We ran r2SCAN on a (010) slab of NiCu$_{11}$Ge$_4$ in P2$_1$/m, #11 (no spin) and found that its E$_{vac}$ − E$_F$ is 4.84 eV. When a (20-21) slab of Sc$_3$Pt in P6$_3$/mmc, #194 is calculated with r2SCAN, the E$_{vac}$ − E$_F$ is 3.49 eV. We ran r2SCAN on a (0001) slab of Cu$_{13}$BeO in P-3m1, #164 and found that its E$_{vac}$ − E$_F$ is 4.01 eV. We ran r2SCAN on the (331) surface of Hf3GeSi5 in Cmcm and found that its E$_{vac}$ − E$_F$ is 4.38 eV. When a (101) slab of InBi in P4/nmm, #129 is calculated with rev-vdW-DF2, the E$_{vac}$ − E$_F$ is 4.16 eV. We ran r2SCAN on a (11-23) slab of MnTi$_3$Te$_6$ in R-3, #148 and found that its E$_{vac}$ − E$_F$ is 4.83 eV. We ran r2SCAN on a (110) slab of Sc$_2$MnRh in Fm-3m, #225 and found that its E$_{vac}$ − E$_F$ is 3.80 eV. When a (10-12) slab of hexagonal NiSb (no spin) is calculated with PBEsol, the E$_{vac}$ − E$_F$ is 4.74 eV. We ran r²SCAN+rVV10 on a (101) slab of LaCuBi$_2$ in P4/nmm, #129 and found that its E$_{vac}$ − E$_F$ is 4.15 eV. We ran r2SCAN on a (111) slab of Fe$_3$Pd$_5$ in Cmmm, #65 and found that its E$_{vac}$ − E$_F$ is 4.44 eV. We ran r2SCAN on a (11-1) slab of Hf$_2$NbC$_2$ in C2/c, #15 and found that its E$_{vac}$ − E$_F$ is 3.53 eV. We ran r2SCAN on the (11-21) surface of YHf2B6 in P6/mmm and found that its E$_{vac}$ − E$_F$ is 3.78 eV. We ran r2SCAN on a (0001) slab of Mg$_3$Ta$_2$Mo$_2$Si$_2$N$_{10}$ in P-3m1, #164 and found that its E$_{vac}$ − E$_F$ is 5.56 eV. We ran PBEsol on a (21-30) slab of NiAs-type PtSn and found that its E$_{vac}$ − E$_F$ is 4.62 eV. We ran r2SCAN on the (110) surface of Pt3AgSn6 in I4/mmm and found that its E$_{vac}$ − E$_F$ is 4.38 eV. We ran r2SCAN on a (0001) slab of RuIr$_2$B$_2$ in P6$_3$/mmc, #194 and found that its E$_{vac}$ − E$_F$ is 5.01 eV.